{"compound": "WO3", "space_group": "P4/nmm", "method": "BLYP", "Hill shear modulus [GPa]": 82.97, "polycrystalline Young's modulus (Hill) [GPa]": 206.3, "C11 [GPa]": 317.7, "C12 [GPa]": 178.2, "C13 [GPa]": 75.01}
{"compound": "Ta2MoC3", "space_group": "P-3m1", "method": "PET-OMat-S (machine-learned potential)", "Hill shear modulus [GPa]": 169.2, "polycrystalline Young's modulus (Hill) [GPa]": 430.4, "C11 [GPa]": 524.3, "C12 [GPa]": 186.4, "C13 [GPa]": 232.5, "C33 [GPa]": 480.9}
{"compound": "Nb2AsP", "space_group": "Cm", "method": "PET-OMat-S (machine-learned potential)", "Hill shear modulus [GPa]": 96.32, "polycrystalline Young's modulus (Hill) [GPa]": 243.6, "polycrystalline Poisson's ratio ν (Hill average)": 0.265, "longitudinal wave speed c_L in a polycrystal [km/s]": 6.502, "polycrystalline shear wave velocity [km/s]": 3.678, "Debye temperature from elastic wave velocities [K]": 473.5}
{"compound": "Sc2InHf2N5", "space_group": "R-3m", "method": "MACE-MPA-0 (machine-learned potential)", "Hill shear modulus [GPa]": 61.32, "polycrystalline Young's modulus (Hill) [GPa]": 160.7, "C11 [GPa]": 335.7, "C12 [GPa]": 103.0, "C13 [GPa]": 46.11, "C33 [GPa]": 241.9}
{"compound": "Mo2N3W", "space_group": "No. 12", "method": "MACE-MPA-0 (machine-learned potential)", "Hill shear modulus [GPa]": 218.2, "polycrystalline Young's modulus (Hill) [GPa]": 560.2, "polycrystalline Poisson's ratio ν (Hill average)": 0.284, "longitudinal wave speed c_L in a polycrystal [km/s]": 7.879, "polycrystalline shear wave velocity [km/s]": 4.330, "Debye temperature from elastic wave velocities [K]": 668.5}
{"compound": "Li2NbO6Ta", "space_group": "No. 25", "method": "SevenNet-l3i5 (machine-learned potential)", "Hill shear modulus [GPa]": 56.82, "polycrystalline Young's modulus (Hill) [GPa]": 146.7, "polycrystalline Poisson's ratio ν (Hill average)": 0.291, "longitudinal wave speed c_L in a polycrystal [km/s]": 6.251, "polycrystalline shear wave velocity [km/s]": 3.397, "Debye temperature from elastic wave velocities [K]": 480.6}
{"compound": "BHfNi6Zr", "space_group": "No. 99", "method": "SevenNet-0 (machine-learned potential)", "Hill shear modulus [GPa]": 46.37, "polycrystalline Young's modulus (Hill) [GPa]": 129.0, "C11 [GPa]": 252.2, "C12 [GPa]": 167.3, "C13 [GPa]": 174.8, "C33 [GPa]": 229.7}
{"compound": "Sn3C2Ge", "space_group": "P3m1", "method": "PET-OMat-S (machine-learned potential)", "Hill shear modulus [GPa]": 34.39, "polycrystalline Young's modulus (Hill) [GPa]": 89.35, "C11 [GPa]": 114.7, "C12 [GPa]": 37.65, "C13 [GPa]": 59.75, "C33 [GPa]": 133.4}
{"compound": "Nb2Ti3N5", "space_group": "I4/mmm", "method": "MACE-MPA-0 (machine-learned potential)", "Hill shear modulus [GPa]": 126.5, "polycrystalline Young's modulus (Hill) [GPa]": 328.9, "C11 [GPa]": 447.6, "C12 [GPa]": 275.0, "C13 [GPa]": 120.1, "C33 [GPa]": 540.3}
{"compound": "Ni9PdPt2", "space_group": "No. 123", "method": "SevenNet-l3i5 (machine-learned potential)", "Hill shear modulus [GPa]": 69.73, "polycrystalline Young's modulus (Hill) [GPa]": 187.1, "C11 [GPa]": 258.9, "C12 [GPa]": 168.0, "C13 [GPa]": 166.1, "C33 [GPa]": 255.7}
{"compound": "inverse perovskite Ba3OPb", "method": "DFT-PBEsol", "remark": "doubtful", "Hill shear modulus [GPa]": 25.59, "polycrystalline Young's modulus (Hill) [GPa]": 63.30, "C11 [GPa]": 73.73, "C12 [GPa]": 23.23, "C44 [GPa]": 25.82, "polycrystalline Poisson's ratio ν (Hill average)": 0.237}
{"compound": "Sr2TiNbO6", "space_group": "P4/mmm", "method": "SevenNet-0 (machine-learned potential)", "Hill shear modulus [GPa]": 79.07, "polycrystalline Young's modulus (Hill) [GPa]": 204.6, "C11 [GPa]": 302.4, "C12 [GPa]": 97.50, "C13 [GPa]": 99.54, "C33 [GPa]": 287.8}
{"compound": "LiS2Sc", "space_group": "No. 187", "method": "PET-MAD-S 1.6 (machine-learned potential)", "Hill shear modulus [GPa]": 20.17, "polycrystalline Young's modulus (Hill) [GPa]": 54.63}
{"compound": "BrI2PbTl", "space_group": "No. 123", "method": "MACE-MPA-0 (machine-learned potential)", "Hill shear modulus [GPa]": 5.48, "polycrystalline Young's modulus (Hill) [GPa]": 15.01, "energy difference ΔE with respect to the Pmmm phase [meV/atom]": 1.73}
{"compound": "ordered Sc0.75In0.25N", "space_group": "No. 221", "method": "DFT (LDA)", "Hill shear modulus [GPa]": 147.6, "polycrystalline Young's modulus (Hill) [GPa]": 361.4, "C11 [GPa]": 403.3, "C12 [GPa]": 125.8, "C44 [GPa]": 153.8}
{"compound": "FePt3", "space_group": "No. 221", "system": "using the Ni3Fe cell parameters", "method": "PET-OMat-S (machine-learned potential)", "Hill shear modulus [GPa]": 294.7, "polycrystalline Young's modulus (Hill) [GPa]": 797.0, "C11 [GPa]": 1146, "C12 [GPa]": 772.9, "C44 [GPa]": 400.6}